ferrous sulfite (R-3) was studied in r2SCAN+U and HSE06, where its strongest infrared line equals 839 cm-1, its strongest infrared line's intensity equals 1462 km/mol, its total infrared intensity equals 3312 km/mol and its highest polar longitudinal frequency equals 994 cm-1.